DFT results

| Formula | Symmetry | System | Method | Maximum persistent local moment μ_loc (one Cartesian component, paramagnetic DMFT) [μ_B] | Largest DMFT instantaneous on-site magnetic moment (z component) [μ_B] |
|---|---|---|---|---|---|
| YMoO3 | Pnma | double counting: following, kelvin: 600 | r2SCAN+DMFT at 600 K, paramagnetic | 2.67 | 2.86 |